Q: What does optB88-vdW give for B2 CoGa (Pm-3m) (+6.75% shear strain between [001] and [110]) (remark: without LO-TO splitting)?
A: The maximum zone-center phonon frequency (no LO-TO splitting) is 270 1/cm.

Task: estimate the AM05 result for Ti₄Pt₄In₂BiSb (I-4, no. 82).
Answer: atomic volume 19.7 Å³ per atom

Task: estimate the MACE-MPA-0 (machine-learned potential) result for B₂AsN (P-4m2, no. 115) ((001)-plane biaxial strain: +1.5%) (remark: doubtful: it relaxed to a cell whose proportions differ from the given one's by over 8%).
Answer: wavenumber of the lowest-lying optical phonon at the Brillouin zone centre (negative if imaginary) 316.1 1/cm

Task: estimate the HSE06 result for MgHg₂SSe₂ (Immm, no. 71).
Answer: calculated energy band gap 0.00 eV